First-principles data

[PBE+D3] MgZn3S3Se (space group Cm), (010) surface, 5.8 Å film: ionisation energy = 6.14 eV
[GGA-PBE] diamond cubic silicon(110) surface, slab thickness 9.7 Å, H-passivated: ionisation energy = 4.73 eV
[GGA-PBEsol] YNbO4 (yttrium niobate) (space group P2/c, No. 13), (001) face, 7.9-Å-thick slab: ionisation energy = 7.21 eV
[GGA-PBEsol] δ-H4NBr(110) surface, 14.0-Å-thick slab: ionisation energy = 5.63 eV